First-principles data

With DFT (r2SCAN), we obtain for Ga2La2Pt3 (Cmcm) a La 5d partial density of states at the Fermi level per eV per La atom of 0.59, a La 4f partial density of states at the Fermi level per eV per La atom of 0.064, a Pt 5d partial density of states at the Fermi level per eV per Pt atom of 0.14, a Ga 4s partial density of states at the Fermi level per eV per Ga atom of 0.026 and a Ga 4p partial density of states at the Fermi level per eV per Ga atom of 0.37.